DFT results

Calculations on an O atom (bonded to 1 In, 1 Ga and 1 Zn at 1.83 to 2.03 Å) in a-InGaZnO (In:Ga:Zn = 4:2:3) (melt-quench model no. 4, without defects) with r²SCAN with semicore states (remark: such values missed their lab check; a learned potential made the glass) yield a ¹⁷O C_Q of 4.09 MHz.
Calculations on an O atom (bonded to 3 In; 1.87 Å from the defect) at interstitial H (charge -1; as a hydroxyl; nearest metals Zn at 2.5 Å, Zn at 2.6 Å, In at 2.6 Å, In at 2.6 Å and In at 2.8 Å) in amorphous In-Zn oxide (In:Zn = 2:1) with LAK on r²SCAN geometries (remark: such values missed their lab check; a learned potential made the glass; it may ionize in a larger cell; metals trap two of the electrons, and in HSE06 such forms are almost never as stable as charge +1; includes a lasting rearrangement of the glass) yield a ¹⁷O C_Q of 3.44 MHz.
Calculations on an O atom (bonded to 2 In and 1 Ga at 1.81 to 2.13 Å) in amorphous oxide of In and Ga in the atomic ratio 1:1 (melt-quench model no. 2, without defects) with LAK on r²SCAN geometries (remark: such values missed their lab check; a learned potential made the glass) yield a ¹⁷O C_Q of 4.67 MHz.
With HSE06 on r²SCAN geometries, we obtain for an O atom (bonded to 1 In, 1 Ga and 1 Zn; 2.71 Å from the defect) at interstitial H (charge -1; as H on metal; nearest metals Zn at 1.7 Å, In at 1.8 Å, Zn at 2.9 Å, Ga at 3.2 Å and In at 3.4 Å) in a-InGaZnO4 cooled at a rate of 270 × 10¹² K/s (remark: such values missed their lab check; a learned potential made the glass; usually not the lowest form at this charge; includes a lasting rearrangement of the glass) a ¹⁷O C_Q of 4.32 MHz.
Calculations on an O atom (bonded to 3 Ga at 1.78 to 2.11 Å) in amorphous oxide of Ga and Zn in the atomic ratio 5:1 (melt-quench model no. 1, without defects) with r²SCAN (remark: such values missed their lab check; a learned potential made the glass) yield a ¹⁷O C_Q of 5.26 MHz and an electric-field-gradient (EFG) asymmetry η of 0.79.
With HSE06 on r²SCAN geometries, we obtain for an O atom (bonded to 3 Ga; 2.37 Å from the defect) at an O vacancy holding two H (charge 0; as two H on metals; the missing O was bonded to 4 Ga; nearest metals Ga at 1.8 Å, Ga at 2.1 Å, Ga at 2.2 Å, Ga at 2.3 Å and Ga at 3.2 Å) in Ga2O3 (amorphous) (remark: such values missed their lab check; a learned potential made the glass) a ¹⁷O C_Q of 4.67 MHz.
Calculations on an O atom (bonded to 4 Zn; 2.70 Å from the defect) at interstitial H (charge +1; as a hydroxyl; nearest metals Zn at 2.4 Å, Zn at 2.5 Å, Zn at 2.6 Å, Zn at 2.6 Å and Zn at 2.7 Å) in amorphous oxide of In and Zn in the atomic ratio 1:5 with r²SCAN (remark: such values missed their lab check; a learned potential made the glass; includes a lasting rearrangement of the glass) yield a ¹⁷O C_Q of -1.33 MHz and an electric-field-gradient (EFG) asymmetry η of 0.33.
Calculations on an O atom (bonded to 1 In, 1 Ga and 1 Zn; 2.98 Å from the defect) at an O vacancy (charge 0; the missing O was bonded to 2 In and 1 Ga; nearest metals Ga at 1.5 Å, In at 1.8 Å, In at 2.5 Å, Ga at 3.4 Å and Zn at 3.5 Å) in amorphous In-Ga-Zn oxide (In:Ga:Zn = 3:1:2) with r²SCAN (remark: such values missed their lab check; a learned potential made the glass) yield a ¹⁷O C_Q of 5.22 MHz and an electric-field-gradient (EFG) asymmetry η of 0.55.
Calculations on an O atom (bonded to 2 In and 2 Ga at 1.98 to 2.34 Å) in amorphous oxide of In and Ga in the atomic ratio 1:2 (melt-quench model no. 2, without defects) with r²SCAN (remark: such values missed their lab check; a learned potential made the glass) yield a ¹⁷O C_Q of -3.52 MHz and an electric-field-gradient (EFG) asymmetry η of 0.79.
With LAK on r²SCAN geometries, we obtain for an O atom (bonded to 3 In; 3.50 Å from the defect) at an O vacancy (charge +2; the missing O was bonded to 2 In and 1 Zn; nearest metals In at 1.9 Å, Zn at 2.0 Å, In at 2.2 Å, In at 3.0 Å and In at 3.2 Å) in amorphous oxide of In and Zn in the atomic ratio 5:1 (remark: such values missed their lab check; a learned potential made the glass; the structure isn't a minimum in HSE06) a ¹⁷O C_Q of 4.58 MHz.
Calculations on an O atom (bonded to 1 In and 2 Ga; 2.68 Å from the defect) at an O vacancy holding two H (charge 0; as two H on metals; the missing O was bonded to 1 In, 2 Ga and 1 Zn; nearest metals Zn at 1.9 Å, Ga at 2.0 Å, In at 2.2 Å, Ga at 3.0 Å and Ga at 3.2 Å) in a-InGaZnO (In:Ga:Zn = 1:2:1) with HSE06 on r²SCAN geometries (remark: such values missed their lab check; a learned potential made the glass; includes a lasting rearrangement of the glass) yield a ¹⁷O C_Q of 5.61 MHz.
With LAK on r²SCAN geometries, we obtain for an O atom (bonded to 1 In, 1 Ga and 1 Zn; 2.81 Å from the defect) at an O vacancy holding one H (charge +1; as H on metal; the missing O was bonded to 2 In, 1 Ga and 1 Zn; nearest metals Ga at 1.9 Å, Zn at 2.5 Å, In at 2.7 Å, In at 3.1 Å and In at 3.6 Å) in a-InGaZnO (In:Ga:Zn = 3:2:1) (remark: such values missed their lab check; a learned potential made the glass) a ¹⁷O C_Q of 5.30 MHz.
With r²SCAN, we obtain for an O atom (of a hydroxyl; neighbours Zn at 1.96 Å (which has 4 O), In at 2.13 Å (6 O); H at 0.966 Å; 0.97 Å from the defect) at interstitial H (charge -1; as a hydroxyl; nearest metals Zn at 2.4 Å, In at 2.5 Å, Zn at 2.6 Å, In at 2.6 Å and Zn at 2.8 Å) in amorphous oxide of In and Zn in the atomic ratio 1:3 (remark: such values missed their lab check; a learned potential made the glass; metals trap two of the electrons, and in HSE06 such forms are almost never as stable as charge +1; includes a lasting rearrangement of the glass) a ¹⁷O C_Q of -6.37 MHz and an electric-field-gradient (EFG) asymmetry η of 0.80.
Calculations on an O atom (bonded to 2 Ga and 1 Zn at 1.81 to 1.98 Å) in amorphous oxide of Ga and Zn in the atomic ratio 1:1 (melt-quench model no. 1, without defects) with r²SCAN (remark: such values missed their lab check; a learned potential made the glass) yield a ¹⁷O C_Q of 4.86 MHz and an electric-field-gradient (EFG) asymmetry η of 0.76.
With HSE06 on r²SCAN geometries, we obtain for an O atom (bonded to 2 In and 1 Ga; 2.81 Å from the defect) at an O vacancy (charge +2; the missing O was bonded to 3 In; nearest metals In at 2.6 Å, In at 2.6 Å, In at 2.7 Å, In at 3.1 Å and In at 3.5 Å) in a-InGaZnO (In:Ga:Zn = 3:1:1) (remark: such values missed their lab check; a learned potential made the glass) a ¹⁷O C_Q of -5.71 MHz.
With LAK on r²SCAN geometries, we obtain for an O atom (bonded to 1 In and 2 Ga; to 1 In and 3 Ga without the defect; 2.73 Å from the defect) at an O vacancy holding one H (charge +1; as H on metal; the missing O was bonded to 3 Ga; nearest metals Ga at 1.8 Å, Ga at 2.3 Å, Ga at 2.8 Å, Ga at 3.0 Å and Ga at 3.1 Å) in amorphous In-Ga-Zn oxide (In:Ga:Zn = 1:4:1) (remark: such values missed their lab check; a learned potential made the glass) a ¹⁷O C_Q of 2.49 MHz.
With LAK on r²SCAN geometries, we obtain for an O atom (bonded to 1 In and 2 Zn at 1.89 to 2.06 Å) in a-InGaZnO (In:Ga:Zn = 2:1:1) (melt-quench model no. 7, without defects) (remark: such values missed their lab check; a learned potential made the glass) a ¹⁷O C_Q of 3.38 MHz.
Calculations on an O atom (of a hydroxyl; neighbours Zn at 1.98 Å (which has 5 O), Zn at 2.05 Å (4 O), In at 2.33 Å (6 O); H at 1.002 Å; 1.0 Å from the defect) at interstitial H (charge +1; as a hydroxyl; nearest metals Zn at 2.2 Å, Zn at 2.4 Å, Zn at 2.5 Å, Ga at 2.5 Å and In at 2.7 Å) in a-InGaZnO (In:Ga:Zn = 1:1:2) with LAK on r²SCAN geometries (remark: such values missed their lab check; a learned potential made the glass) yield a ¹⁷O C_Q of -4.19 MHz and an electric-field-gradient (EFG) asymmetry η of 0.05.
With HSE06 on r²SCAN geometries, we obtain for an O atom (bonded to 1 Ga and 2 Zn; 3.04 Å from the defect) at interstitial H (charge +1; as a hydroxyl; nearest metals Zn at 2.5 Å, Zn at 2.5 Å, In at 2.7 Å, Ga at 2.9 Å and Zn at 3.0 Å) in amorphous In-Ga-Zn oxide (In:Ga:Zn = 1:3:6) (remark: such values missed their lab check; a learned potential made the glass; the structure isn't a minimum in HSE06) a ¹⁷O C_Q of 4.31 MHz.
Calculations on an O atom (bonded to 1 Ga and 3 Zn; 2.67 Å from the defect) at an O vacancy (charge +2; the missing O was bonded to 1 In and 3 Zn; nearest metals Zn at 2.4 Å, Zn at 2.4 Å, Zn at 2.4 Å, In at 2.6 Å and Zn at 3.1 Å) in a-InGaZnO (In:Ga:Zn = 1:1:4) with LAK on r²SCAN geometries (remark: such values missed their lab check; a learned potential made the glass; includes a lasting rearrangement of the glass) yield a ¹⁷O C_Q of 1.50 MHz.
With HSE06 on r²SCAN geometries, we obtain for an O atom (bonded to 3 In at 2.11 to 2.15 Å) in amorphous In-Ga-Zn oxide (In:Ga:Zn = 2:1:2) (defect-free, quenched sample 1) (remark: such values missed their lab check; a learned potential made the glass) a ¹⁷O C_Q of 4.53 MHz.
With LAK on r²SCAN geometries, we obtain for an O atom (bonded to 1 In and 2 Ga; 2.88 Å from the defect) at an O vacancy (charge +2; the missing O was bonded to 1 In, 1 Ga and 1 Zn; nearest metals Zn at 1.7 Å, Ga at 2.0 Å, In at 2.3 Å, Ga at 2.6 Å and Ga at 2.8 Å) in a-InGaZnO (In:Ga:Zn = 1:3:2) (remark: such values missed their lab check; a learned potential made the glass) a ¹⁷O C_Q of 4.10 MHz.
With r²SCAN, we obtain for an O atom (of a hydroxyl; neighbours Ga at 1.97 Å (which has 6 O), In at 2.21 Å (5 O), In at 2.63 Å (5 O); H at 0.992 Å; 0.99 Å from the defect) at interstitial H (charge -1; as a hydroxyl; nearest metals Ga at 2.4 Å, Ga at 2.4 Å, In at 2.5 Å, In at 2.6 Å and Ga at 3.0 Å) in amorphous oxide of In and Ga in the atomic ratio 1:5 (remark: such values missed their lab check; a learned potential made the glass; metals trap two of the electrons, and in HSE06 such forms are almost never as stable as charge +1) a ¹⁷O C_Q of -3.97 MHz and an electric-field-gradient (EFG) asymmetry η of 0.48.
With r²SCAN with semicore states, we obtain for an O atom (bonded to 4 In at 2.16 to 2.23 Å) (the lower in coupling of 2 such) in a-InGaZnO (In:Ga:Zn = 10:1:1) (melt-quench model no. 2, without defects) (remark: such values missed their lab check; a learned potential made the glass; the sign means little, as η is near 1) a ¹⁷O C_Q of -1.04 MHz.